Relaxed structures from a DFT study of the gas-phase ligand exchange WH3Cl2 + SiH4 → WH4Cl + SiH3Cl

They can include metastable forms and fragments. Learned potentials proposed many of the starting structures.

The products' complex (2 Cl, 7 H, 1 Si and 1 W atoms, doublet), relaxed in ωB97X-D3(BJ):
11
pbc="F F F"
W 1.033 -0.271 -0.77
Cl 2.916 -0.324 -2.03
Cl -1.051 -0.251 2.577
H -0.285 0.811 -1.021
H -0.182 -1.014 -1.662
H 0.863 0.566 0.717
Si -0.996 0.538 0.66
H -2.308 0.207 0.06
H 1.294 -1.263 0.559
H -0.958 2.003 0.873
H -0.327 -1.002 0.037
